Computed values

[r2SCAN] ordered FeSb1.5As0.5 (space group Pm): calculated band gap = 0.00 eV
[r2SCAN] EuHg3 (space group P63/mmc): Eu-projected spin moment magnitude from a calculation with spin-orbit coupling = 6.84 μB